Relaxed structures from a DFT study of a vacancy of Sn in free-standing monolayer SnSe (puckered)

They can include metastable forms and reference structures, such as a clean host or a free molecule. Learned potentials proposed many of the starting structures, and made any amorphous part.

A slab (Se50Sn49, charge +1, net moment 1 μB), relaxed in HSE06:
99
Lattice="20.9809 0 0 0 22.5508 0 0 0 19" pbc="T T F"
Sn 8.389 13.567 8.033
Sn 12.59 13.593 8.005
Sn 16.791 13.566 8.031
Sn 12.591 18.056 7.994
Sn 8.366 0.045 8.139
Sn 16.816 0.044 8.139
Sn 12.591 0.064 8.095
Se 2.096 2.573 8.139
Sn 12.59 4.574 8.125
Sn 0.017 9.023 8.146
Sn 4.183 9.024 8.145
Sn 8.352 9.042 8.1
Sn 12.59 9.028 8.065
Sn 16.827 9.044 8.099
Se 10.473 11.667 8.127
Se 14.706 11.667 8.128
Sn 0.01 13.596 8.091
Sn 4.19 13.596 8.092
Se 10.492 16.172 8.055
Se 14.688 16.172 8.055
Sn 8.369 18.134 8.072
Sn 16.813 18.135 8.071
Se 10.469 2.683 8.227
Se 14.711 2.683 8.227
Sn 0.109 4.429 8.221
Sn 4.088 4.426 8.226
Sn 8.333 4.536 8.176
Sn 16.848 4.534 8.177
Se 10.467 7.139 8.21
Se 14.713 7.139 8.21
Se 2.1 11.695 8.224
Se 6.276 11.679 8.191
Se 18.905 11.678 8.191
Se 2.101 16.233 8.243
Se 6.269 16.23 8.177
Se 18.913 16.229 8.179
Sn 0.011 18.158 8.159
Sn 4.189 18.158 8.16
Se 6.283 20.721 8.231
Se 10.492 20.715 8.163
Se 14.688 20.714 8.163
Se 18.9 20.722 8.232
Se 6.229 2.597 8.282
Se 18.953 2.594 8.282
Se 2.101 7.12 8.281
Se 6.264 7.143 8.269
Se 18.915 7.145 8.269
Se 2.1 20.736 8.285
Sn 0.068 0.157 8.365
Sn 4.136 0.153 8.358
Se 12.589 9.435 10.725
Se 12.59 13.935 10.664
Se 8.408 13.957 10.705
Se 16.771 13.955 10.703
Sn 10.482 15.893 10.74
Sn 14.698 15.89 10.739
Se 8.47 18.372 10.727
Se 12.59 18.392 10.683
Se 16.712 18.372 10.726
Se 8.432 0.391 10.82
Se 12.591 0.419 10.768
Se 16.749 0.39 10.82
Se 8.383 4.904 10.838
Se 12.59 4.929 10.8
Se 16.797 4.903 10.838
Se -0.001 9.452 10.812
Se 4.2 9.453 10.811
Se 8.407 9.452 10.761
Se 16.773 9.452 10.76
Sn 10.502 11.36 10.804
Sn 14.678 11.361 10.806
Se 4.213 13.964 10.765
Se 20.969 13.964 10.765
Sn 6.316 15.874 10.847
Sn 18.865 15.873 10.848
Se 0 18.474 10.833
Se 4.201 18.475 10.834
Sn 10.48 20.28 10.834
Sn 14.702 20.28 10.833
Sn 10.499 2.312 10.903
Sn 14.683 2.311 10.903
Se 0.008 4.879 10.887
Se 4.191 4.878 10.89
Sn 10.464 6.815 10.892
Sn 14.717 6.815 10.892
Sn 2.1 11.346 10.899
Sn 6.3 11.342 10.868
Sn 18.88 11.342 10.868
Sn 2.1 15.862 10.911
Sn 6.202 20.512 10.942
Sn 18.977 20.51 10.944
Se 4.322 0.209 11.001
Se 20.86 0.209 11.006
Sn 6.24 2.2 10.987
Sn 18.941 2.199 10.988
Sn 2.099 6.735 10.978
Sn 6.227 6.768 10.96
Sn 18.953 6.769 10.96
Sn 2.099 20.379 10.969
